Simulation summary

compound	space group	case	functional	result
TaHfMoC3	P3m1	on the lattice of TaWMoC3	DFT (PBEsol)	density of states within about 0.2 eV of the Fermi level 0.364 states/eV per atom
Cu3Au-type Ag3Au	-	-	DFT (PBEsol)	density of states within about 0.2 eV of the Fermi level 0.262 states/eV per atom; mean Fermi velocity 10.76 10⁵ m/s